r2SCAN+rVV10 run on beryllium- and zirconium-codoped wurtzite AlN, with 16.7% and 16.7% of cation sites occupied, respectively, stress-free, one quasi-random Al32Be8Zr8N48 cell, single domain finished: clamped-ion piezoelectric stress constant e33 = -0.52 C m⁻², internal-strain contribution to the piezoelectric constant e33 = 2.86 C m⁻², frozen-ion elastic constant C33 = 425 GPa
TASK run on vacant O site with NH introduced, near the interface of amorphous SiO2 on amorphous InGaZnO4, 3.3 Å into the amorphous InGaZnO4 from interface 1 (remark: one site in one model; the glass itself may hold the carrier; the passivant doesn't stay bonded at the defect; includes a wider rearrangement of the stack; an unsure charge correction; the same calculation in HSE06 missed its lab check) finished: thermodynamic transition level ε(+4/+2) relative to the valence band maximum of amorphous InGaZnO4 = 0.64 eV, thermodynamic transition level ε(+2/0) relative to the valence band maximum of amorphous InGaZnO4 = 0.82 eV
HISS run on wurtzite GaN in P63mc, interstitial O, net spin 1 μB at charge +1 and 0 μB at charge 0 (remark: the same atoms are lower as another defect; from an extrapolated curve; such barriers missed their lab check, and real ones can be far lower) finished: classical hole trapping barrier from configuration-coordinate potential energy curves, defect charge 0 before capture = 0.01 eV
DFT (r2SCAN) run on α-Al2O3 in R-3c, interstitial Co, net spin 1 μB at charge 0 and 0 μB at charge -1 (remark: one charge is never the lowest (negative U); a lower electronic state was found; such values missed their lab check) finished: 0 K emission peak width (FWHM) for capture of a VBM hole by the -1 charge state = 0.57 eV
ωB97M-V//ωB97X-D3(BJ) run on the gas-phase dissociation Mg(NH2)(OtBu)⁻ → Mg(OtBu)⁻ + NH2 (remark: not checked against measurements) finished: E_diss at 0 K = 2.49 eV
r2SCAN+rVV10 run on (La, Mo) co-doped monoclinic HfO2 (P21/c) with 6.25% La and 3.12% Mo on the cation sites, stress-free, one quasi-random Hf29La2MoO64 cell finished: average QTAIM atomic charge of La = 2.14 e, average QTAIM atomic charge of Hf = 2.72 e, average QTAIM atomic charge of Mo = 2.84 e, average QTAIM atomic charge of O = -1.34 e
B3LYP-D4/C-PCM run on the aqueous cleavage of the Ga-P bond of Ga(OH)2(H2O)-PH2 (a cluster model of GaP) by HF, 4 further explicit waters, etchant at 1 mol/L, a path on which the metal first binds the new group (remark: this method missed its lab check; the metal has fewer neighbors than in many solids, so may react far more easily than its film; the metal may hold too few waters; ωB97M-V's barriers on metals are below measured ones) finished: ΔG(lower → upper point) at T = 25 °C using the barrier-determining pair from ωB97M-V = 66.0 kJ/mol
transition-state theory on HSE06//r2SCAN+rVV10 with r2SCAN+rVV10's prefactor run on single Os adatom supported on a MoS2 monolayer sheet (remark: the same calculation in r2SCAN+rVV10 missed its lab check on barriers) finished: single-path hopping rate in the most favourable direction at 25 °C = 1e-10 s⁻¹, single-path hopping rate in the most favourable direction at 100 °C = 5e-06 s⁻¹, single-path hopping rate in the most favourable direction at 250 °C = 1.1 s⁻¹, single-path hopping rate in the most favourable direction at 400 °C = 980 s⁻¹
ωB97M-V without VV10//ωB97X-D3(BJ) run on gaseous SiH2(NSi2H6), name: (disilylamido)dihydridosilicon finished: magnitude of the dipole moment = 0.27 D
PBE0-D3(BJ)/SMD//B3LYP-D4 run on aq. reaction forming Si(OH)4 plus Al(OH)3(H2O) from H2O plus Si(OH)3(OAl(OH)2(H2O)), undissociated molecules at 1 mol/L in pure water, no explicit solvent (remark: checked against only a few measurements) finished: ΔrG(25 °C) = 18.4 kJ/mol
scalar-relativistic MP2 run on Br–Zr pair (neutral atoms, isolated), lowest electronic state found, head-on collision, by centre-of-mass energy (remark: not checked against measurements) finished: apsis of the collision at 3 eV = 1.790 Å, apsis of the collision at 10 eV = 1.640 Å, apsis of the collision at 30 eV = 1.431 Å, apsis of the collision at 100 eV = 1.145 Å, apsis of the collision at 300 eV = 0.878 Å, apsis of the collision at 1000 eV = 0.627 Å
DD-r2SCAN run on β-gallium oxide, Co_Ga, in its lowest form at each charge (remark: the spin is unsure; not checked against measurements) finished: (1+/0) thermodynamic transition level above the valence band edge = 1.28 eV, shift per unit pressure of the (+1/0) defect level measured from the valence band edge, ET − EV = 12 meV/GPa, shift per unit pressure of the (+1/0) trap depth measured from the conduction band edge, EC − ET = 33 meV/GPa